Simulation summary

the L12 Cu3Pd (111) surface (space group Pm-3m) was studied in r²SCAN, where its DFT-r2SCAN H2O adsorption energy equals -0.33 eV, its DFT-r2SCAN NH3 adsorption energy equals -0.69 eV and its r²SCAN relative adsorption energy ΔΔE_ads(H2O − NH3) equals 0.36 eV.

Within r²SCAN, the (111) surface of Ca4Ni2CuC5 (space group C2/m) (no spin) is found to have a γ_surf of 0.95 J/m2.

Au4Ca4Ba3 (space group Immm) was studied in r²SCAN+rVV10, where its density ρ equals 6.34 g cm⁻³, its E_compound − E_competing phases equals 34 meV/atom, its E_coh equals 3.39 eV/atom and its density of states at the Fermi energy equals 0.77 per eV per atom.

Experiment gives NbO2 (I41/a) a band gap of 0.88 eV. distorted-rutile NbO2 (space group I41/a) (start: r²SCAN) was studied in GW (G0W0 from r²SCAN), where its calculated VBM–CBM gap equals 1.25 eV.

PbY2O (space group I-42d) was studied in HSE06, where its calculated VBM–CBM gap equals 0.21 eV.

Sm2Ir3Ga9 (space group Cmcm) was studied in r²SCAN, where its V/N equals 16.8 A^3/atom.

Within HSE06, SnC2O4 (space group C2/c) is found to have a calculated Eg^dir of 3.84 eV.

the Ru2Gd5O12 (11-2) surface (space group C2/m) was studied in r²SCAN, where its Ead of Cl using r²SCAN equals -0.68 eV.

Within r²SCAN+rVV10, In3MgLa2 (space group Fmmm) is found to have a crystal elongation from the Wulff construction of 1.02, a flatness of the crystal's equilibrium form of 1.209, a weighted surface energy of the Wulff shape of 0.97 J/m2, a formation energy of a 5-nanometer particle of -0.378 eV/atom and an ECS sphericity of 0.95.

Ga2Ni21B6 (space group Fm-3m) was studied in r²SCAN, where its formation energy of the most stable exchange antisite pair equals 0.92 eV.

Within r²SCAN+rVV10, the (20-21) surface of NiAs-type CoSb (space group P63/mmc) is found to have an electron work function of 4.67 eV.

Co2CaSi3 (space group I4/mmm) was studied in r²SCAN, where its magnetization M equals 0.00 μB/atom.